- orthorhombic Ba2SrO3 (Immm): DFT-r2SCAN density of states effective mass for electrons 0.64 m0, Nc at 300 K 1.3e+19 cm⁻³, energy separation to the next conduction band 1.16 eV, effective hole mass 1.1 m0, valence band DOS mass 4.0 m0, valence band effective density of states Nv at 300 K 2e+20 cm⁻³
- monoclinic BaH4I2O10·2H2O (C2/c): DFT-r2SCAN density of states effective mass for electrons 0.74 m0, Nc at 300 K 1.6e+19 cm⁻³, energy separation to the next conduction band 0.70 eV, effective hole mass 22 m0, valence band DOS mass 17 m0, valence band effective density of states Nv at 300 K 1.8e+21 cm⁻³